- BaPd in Cmcm, (010) surface: DFT (r2SCAN) work function φ 2.0 eV
- (10-12)-oriented LiZnGa surface in No. 194: DFT (r2SCAN) work function φ 3.9 eV
- (212)-oriented WRe surface in No. 129: DFT (r2SCAN) work function φ 4.6 eV
- (111)-oriented Mg2RhAg surface in No. 225: DFT (PBEsol) work function φ 3.9 eV
- (10-12)-oriented Th4OsCSb2 surface in No. 164: DFT (r2SCAN) work function φ 3.3 eV
- ThCu5Sn in Pnma, (011) surface: r2SCAN+rVV10 work function φ 4.0 eV
- (212)-oriented ScMnRh2 surface in No. 123: DFT (r2SCAN) work function φ 3.8 eV
- Rb3Ag in P21/m, (100) surface: DFT (r2SCAN) work function φ 2.0 eV